## Ca adatom on free-standing 1L 1H-WS2 with one top-face S atom exchanged for O, activated state for permeation through the membrane
r2SCAN+rVV10 results
minimum Ca–S distance: 2.44 Å
distortion energy of the sheet: 8.20 eV